amorphous InGaZnO₄ with a low mass density of 5.53 g cm⁻³, In atom (bonded to 6 O; to 5 O without the defect; 3.92 Å from the defect) at interstitial H (charge -1; as H on metal; nearest metals Zn at 1.6 Å, Zn at 1.7 Å, Zn at 2.5 Å, Zn at 2.9 Å and Zn at 3.1 Å) / DFT (r2SCAN) (remark: not checked against measurements; a learned potential made the glass; usually not the lowest form at this charge; includes a lasting rearrangement of the glass; without the cell's charged background, about 0.2 eV higher per unit of positive charge; with the core hole its sign may differ) / initial-state indium 1s core-electron binding energy minus its mean value in the film without defects: -0.07 eV / initial-state indium 1s core-electron binding energy minus that of the same atom without the defect: 0.03 eV